First-principles data

Compound; Space group; Functional; Result
Sc2AsTe; P63/mmc, hexagonal; r2SCAN meta-GGA; "electrical resistivity due to phonon scattering at 300 K in the direction of highest conductivity, calculated with r²SCAN 18.36 μΩ-cm; resistivity anisotropy ρ_max/ρ_min (r2SCAN) 9.28; phonon-limited resistivity at 77 K from the Ziman formula (r2SCAN) 3.25 μΩ-cm; temperature coefficient of the phonon-limited resistivity at 300 K in r2SCAN 0.375 % per K; electron transport lifetime τtr at 300 K (Drude model, r2SCAN) 17.5 fs; r2SCAN plasma frequency 3.27 eV"
Tb2GeH3; Cmcm, orthorhombic; r2SCAN meta-GGA; "electrical resistivity due to phonon scattering at 300 K in the direction of highest conductivity, calculated with r²SCAN 18.69 μΩ-cm; resistivity anisotropy ρ_max/ρ_min (r2SCAN) 7.31; phonon-limited resistivity at 77 K from the Ziman formula (r2SCAN) 5.84 μΩ-cm; temperature coefficient of the phonon-limited resistivity at 300 K 0.408 % per K; electron transport lifetime τtr at 300 K (Drude model, r2SCAN) 11.6 fs; r2SCAN plasma frequency 3.41 eV"
Li4B3C5; Cmm2; r2SCAN meta-GGA; electrical resistivity due to phonon scattering at 300 K in the direction of highest conductivity, calculated with r²SCAN 4.87 μΩ-cm
DyLuZn2Ga2; P3m1, trigonal; r2SCAN meta-GGA; "electrical resistivity due to phonon scattering at 300 K in the direction of highest conductivity, calculated with r²SCAN 12.86 μΩ-cm; resistivity anisotropy ρ_max/ρ_min (r2SCAN) 3.86; phonon-limited resistivity at 77 K from the Ziman formula (r2SCAN) 2.87 μΩ-cm; temperature coefficient of the phonon-limited resistivity at 300 K in r2SCAN 0.357 % per K; electron transport lifetime τtr at 300 K (Drude model, r2SCAN) 39.3 fs; r2SCAN plasma frequency 2.70 eV"
Na3NdAs; P4/nmm, tetragonal; r2SCAN meta-GGA; "electrical resistivity due to phonon scattering at 300 K in the direction of highest conductivity, calculated with r²SCAN 17.92 μΩ-cm; resistivity anisotropy ρ_max/ρ_min (r2SCAN) 3.83; phonon-limited resistivity at 77 K from the Ziman formula (r2SCAN) 4.83 μΩ-cm; temperature coefficient of the phonon-limited resistivity at 300 K in r2SCAN 0.346 % per K; Drude scattering time τ at 300 K 20.4 fs; r2SCAN plasma frequency 3.18 eV"
CrOs3B8; P63/mmc, hexagonal; r2SCAN meta-GGA; "electrical resistivity due to phonon scattering at 300 K in the direction of highest conductivity, calculated with r²SCAN 5.37 μΩ-cm; resistivity anisotropy ρ_max/ρ_min (r2SCAN) 2.77; phonon-limited resistivity at 77 K from the Ziman formula (r2SCAN) 0.69 μΩ-cm; temperature coefficient of the phonon-limited resistivity at 300 K 0.459 % per K; electron transport lifetime τtr at 300 K (Drude model, r2SCAN) 25.5 fs; r2SCAN plasma frequency 4.52 eV"
CaMgAg4; F-43m, cubic; r2SCAN meta-GGA; "electrical resistivity due to phonon scattering at 300 K in the direction of highest conductivity, calculated with r²SCAN 11.84 μΩ-cm; resistivity anisotropy ρ_max/ρ_min (r2SCAN) 1.00; phonon-limited resistivity at 77 K from the Ziman formula (r2SCAN) 2.39 μΩ-cm; temperature coefficient of the phonon-limited resistivity at 300 K in r2SCAN 0.347 % per K; electron transport lifetime τtr at 300 K (Drude model, r2SCAN) 11.7 fs; r2SCAN plasma frequency 5.94 eV"
Cu7AuAl16; Fm-3m, cubic; r2SCAN meta-GGA; "electrical resistivity due to phonon scattering at 300 K in the direction of highest conductivity, calculated with r²SCAN 6.12 μΩ-cm; resistivity anisotropy ρ_max/ρ_min (r2SCAN) 1.00; phonon-limited resistivity at 77 K from the Ziman formula (r2SCAN) 0.60 μΩ-cm; temperature coefficient of the phonon-limited resistivity at 300 K in r2SCAN 0.400 % per K; Drude scattering time τ at 300 K 15.9 fs; r2SCAN plasma frequency 7.09 eV"